DFT results

PBE gives hcp elemental silver(112̄0) (5.7 Å film) a density of states within about 0.2 eV of the Fermi level of 0.377 states/eV per atom.
Experimentally, bulk SiP2 (phase not stated) has a band gap of 2.0 eV. optB86b-vdW gives pyrite-type silicon diphosphide(001) (Pa3̄, #205) (11.4 Å film) a calculated band gap of 0.00 eV.
PBE predicts that a Si_Ga center in a sheet of gallium(II) selenide (GaSe) (1 in 18) has a lattice constant a of 3.843 Å, a height between the outermost atoms of 4.872 Å, a mean distance from the doped site to its 4 nearest neighbours of 2.402 Å and a change in area per atom of 1.022 %.
PBEsol gives trilithium arsenate (Li₃AsO₄) (Pmn2₁, #31) a static permittivity of 5.7.
LDA predicts that titanium mononitride (TiN) has a density of states within about 0.2 eV of the Fermi level of 0.408 states/eV per atom and a mean Fermi velocity of 7.212 10⁵ m/s.
PBEsol predicts that TiWAl₆ (P4/mmm, #123) has a density of states within about 0.4 eV of the Fermi level of 0.366 states/eV per atom.
PBE+D3(BJ) predicts that a sheet of HfZrVSe6 (P3m1) (1 layer) has a mean distance to the nearest neighbour of 2.678 Å, a height between the outermost atoms of 10.91 Å and a lattice constant a of 4.129 Å.
PBE predicts that a neutral Ge-on-Si antisite in WGeSi (I4mm) (27-atom cell) has a density of states within about 0.4 eV of the Fermi level of 0.205 states/eV per atom.
Measurements on SnO2 (P42/mnm) find an electron affinity of 4.5 eV. HSE06 gives the (100) facet of stannic oxide (SnO₂) (P4₂/nmc, #137) (7.2 Å film) an electron affinity of 6.10 eV.
PBE gives MgCdPCl (I2₁2₁2₁, #24) a lattice constant a of 6.012 Å, a lattice constant b of 6.348 Å and a lattice constant c of 11.82 Å.
HSE06 gives In₂Ga₂AlP₅(010) (Imm2, #44) (7.9 Å film) a calculated smallest direct gap of 2.277 eV.
LDA predicts that a Sb_Sn center in SnGe (R3̄m, #166) (1 in 14) (remark: doubtful: it includes the strain energy of another functional's geometry) has a substitution energy of 0.11 eV.